With vdW-DF-C09, we obtain for O<sub>6</sub>PbSnSrTi (space group P4/mmm) an effective mass of electrons of 0.45 mₑ.
With LAK, we obtain for scandium orthoniobate (ScNbO<sub>4</sub>) (space group P-4m2) (remark: doubtful) an effective mass of electrons of 0.75 mₑ.
Calculations on lead(II) titanate (PbTiO<sub>3</sub>) (space group Amm2) with DFT-r2SCAN yield an effective mass of electrons of 0.90 mₑ.
With DFT-PBEsol, we obtain for Li<sub>2</sub>O<sub>6</sub>SZr (space group R3) an effective mass of electrons of 0.93 mₑ.
Calculations on GaVO4 (space group Cmmm) with PBE+U yield an effective mass of electrons of 0.76 mₑ.
With DFT-PBE, we obtain for BeCaS<sub>4</sub> (space group P2<sub>1</sub>/c) (remark: doubtful) an effective mass of electrons of 0.57 mₑ.
With PBEsol+D3(BJ)-ATM, we obtain for ZrTiO4 (space group I-4m2) an effective mass of electrons of 0.71 mₑ.
With DFT-PBEsol, we obtain for Bi<sub>2</sub>Ge<sub>2</sub>Te<sub>5</sub> (space group Cm) (remark: doubtful: the gap is so narrow that the bands may be inverted) an effective mass of electrons of 0.13 mₑ.